Compound & Functional & Remark & Calculated insulator gap [eV] \\
\hline
a-Si$_{0.5}$Zr$_{0.5}$O$_{1.45}$N$_{0.36}$ on top of 4H-SiC & dielectric-dependent PBE0 & a learned potential made the glass & 5.76 \\
a-Ba$_{0.8}$Zr$_{0.2}$O$_{1.2}$ on top of GaN & dielectric-dependent PBE0 & a learned potential made the glass & 4.21 \\
a-Si$_{0.7}$Zr$_{0.3}$O$_{2}$ on top of 4H-SiC & dielectric-dependent PBE0 & a learned potential made the glass & 8.19 \\
a-Hf$_{0.5}$Sn$_{0.5}$O$_{1.22}$N$_{0.52}$ on top of GaN & dielectric-dependent PBE0 & a learned potential made the glass & 3.19 \\